DFT results

formula; space group; method; result
HgGe2S4; I4/m; r2SCAN+rVV10; "distance to the convex hull 79 meV atom⁻¹; cohesive energy per atom 3.29 eV atom⁻¹; crystallographic density Dx 4.20 g/cm^3; SOC-corrected formation energy -0.250 eV atom⁻¹"
tetragonal At1 Cl4 K1; I4/mcm; r2SCAN+rVV10; "distance to the convex hull 0.0 meV atom⁻¹; crystallographic density Dx 3.43 g/cm^3; SOC-corrected formation energy -1.202 eV atom⁻¹"
tetragonal La1 Rh1 Sb2; P4/nmm; r2SCAN+rVV10; "imaginary part of the dielectric constant due to interband transitions at 3 eV 9.9; imaginary part of the dielectric constant due to interband transitions at 5 eV 7.3"
monoclinic O5 P1 Pd1 Sr1; C2/c; DFT-HSE06; calculated band-gap energy 0.00 eV